First-principles data

crystal  space group  case  method  work function φ [eV]
K<sub>2</sub>Sc<sub>6</sub>Te<sub>9</sub>(0001) surface  #193  -  r²SCAN+rVV10  1.07
TaW<sub>2</sub>Mo(112) surface  #71  -  r²SCAN  4.70
Ni<sub>2</sub>In<sub>3</sub>(01-12) surface  #164  no spin  r²SCAN  4.56
ThNiGe<sub>2</sub>(131) surface  #63  no spin  r²SCAN  3.88
KPtGa2  P21/c  (10-1) surface  r²SCAN+rVV10  3.12
WRu<sub>3</sub>(10-13) surface  #194  -  r²SCAN  4.46
TaTc<sub>24</sub>Ge<sub>4</sub>(100) surface  #217  -  r²SCAN  4.45
ScTa<sub>3</sub>C<sub>4</sub>(01-18) surface  #166  -  GGA-PBEsol  3.70
V<sub>5</sub>B<sub>6</sub>(111) surface  #65  -  r²SCAN  4.66
Ru<sub>3</sub>Zn<sub>2</sub>(0001) surface  #164  -  r²SCAN  4.54
PtZn<sub>3</sub>(221) surface  #221  -  r²SCAN  4.48
Zr<sub>3</sub>Re<sub>5</sub>Os(10-14) surface  #148  -  r²SCAN  4.26
Sr<sub>2</sub>Dy<sub>2</sub>Cu<sub>4</sub>Mg<sub>2</sub>S<sub>9</sub>(001) surface  #12  -  r²SCAN  4.90
Re<sub>2</sub>N(0001) surface  #194  -  r²SCAN  5.79
MnRhPdGa  P21/m  (100) surface  r²SCAN  4.69
Zr<sub>13</sub>Hg<sub>6</sub>N<sub>8</sub>(0001) surface  #166  -  r²SCAN  4.47
In<sub>4</sub>Sb<sub>3</sub>Se(101) surface  #121  -  r²SCAN+rVV10  4.27
CaAu3Ga4  P4/mmm  (112) surface  r²SCAN+rVV10  4.28
Y<sub>3</sub>AlN(210) surface  #221  -  r²SCAN  3.17
Nb<sub>3</sub>Ag(001) surface  #12  -  r²SCAN  4.04
Li<sub>4</sub>YbMg<sub>4</sub>(110) surface  #139  -  r²SCAN  3.17
Zr<sub>2</sub>TaAlC<sub>2</sub>(10-10) surface  #194  -  r²SCAN  3.59
rock-salt yttrium arsenide(100) surface  #225  -  r²SCAN+rVV10  4.01
Y<sub>2</sub>Pd<sub>5</sub>Si<sub>2</sub>(112) surface  #123  -  r²SCAN  4.30
AgTe(10-13) surface  #164  -  r²SCAN+D4  4.99
La<sub>3</sub>Si<sub>2</sub>(0001) surface  #148  -  r²SCAN  2.47
Ba<sub>2</sub>Sc<sub>8</sub>Ir<sub>5</sub>Cu<sub>3</sub>(001) surface  #139  -  r²SCAN  2.29
Ti3SnO  Cmcm  (130) surface  r²SCAN  3.93
Ti<sub>3</sub>PtN(110) surface  #221  -  r²SCAN  2.95
Y<sub>4</sub>HfN<sub>5</sub>(101) surface  #12  -  r²SCAN  1.78
Zr<sub>6</sub>In<sub>2</sub>C(112) surface  #225  -  r²SCAN  3.57
TiRe<sub>2</sub>FeAl<sub>2</sub>(11-2) surface  #12  -  r²SCAN  4.56